Calculated properties

crystal & case & method & remark & (0/-1) charge transition level above the VBM of amorphous ZrO$_2$ [eV] \\
\hline
near-interfacial O_i defect in an a-ZrO$_2$/a-Al$_2$O$_3$ stack & 5.1 Å deep in the amorphous Al$_2$O$_3$ measured from interface #2, number of bonds: 2 to O for charge +2 e, 3 to Al for charge -2 e & r2SCAN & one site in one model; a metastable level in HSE06; the defect moves or rebonds away from this site; the same calculation in HSE06 missed its lab check & 1.29 \\